Computed values

| crystal | space group | case | functional | remark | ω_max(Γ) [cm⁻¹] |
|---|---|---|---|---|---|
| Pd2Pt2Al | C2/m | - | HSE06 | without LO-TO splitting | 225 |
| TaRu3 | P63/mmc | - | PBEsol | without LO-TO splitting | 232 |
| In5N2PAs2 | R3m | +1.6% biaxial strain in the (0001) plane | PBEsol | without LO-TO splitting | 506 |
| molybdenum diarsenide | #12 | +3% [001] uniaxial strain | MACE-MPA-0 (machine-learned potential) | without LO-TO splitting | 250 |
| Sc2CH2 | P-3m1 | +0.5% biaxial strain in the (0001) plane | r²SCAN | without LO-TO splitting | 1169 |
| CoNi3Cu2Sn2 | #69 | at p = 3 GPa | SevenNet-0 (machine-learned potential) | without LO-TO splitting | 258 |
| SrIrAs | P63/mmc | - | PBEsol | without LO-TO splitting | 248 |
| Al2ZrO5 | Cmcm | +1% biaxial strain in the (001) plane | PBEsol | without LO-TO splitting | 828 |